Computed values

According to SCAN, Ru2Nb3O10 (P4_2/mnm, tetragonal) has a V/N of 11.2 Å³/atom.
At the r2SCAN+rVV10 level, the (10-11) facet of Pd2CuAg (R-3m, rhombohedral) shows an electron work function of 4.79 eV.
At the the study of doping limits (r2SCAN+rVV10, against HSE06's band edges) level, Si13Se2 (P-4m2, tetragonal) shows an E_F − E_V at the p-type doping limit of -1.01 eV and an upper limit of the Fermi level under n-type doping, measured down from the CBM of -0.62 eV.
At the r2SCAN, against HSE06's band edges level, the F interstitial in behierite (TaBO4) shows a donor ionisation energy (E_C − E_D) of 3.23 eV, an acceptor level above the VBM of 1.98 eV and a distance of the deepest charge transition level from the closer band edge of 1.98 eV.